Computed values

Q: What does PBEsol give for Nb₃Ge₅As [No. 5] (remark: without LO-TO splitting)?
A: The top optical phonon is 266 cm-1.

Task: estimate the SevenNet-l3i5 (machine-learned potential) result for Au₄BP [No. 123] (remark: without LO-TO splitting).
Answer: top optical phonon 379 cm-1